Simulation summary

Crystal; Symmetry; Functional; σ_abs/V for a small spherical nanoparticle in water at λ = 400–700 nm [μm²/μm³]; σ_abs/V for a small spherical nanoparticle in water at λ = 700–1350 nm [μm²/μm³]
Sc₃Ru₂Cd intermetallic; P4/mmm; r²SCAN; 16; 8.5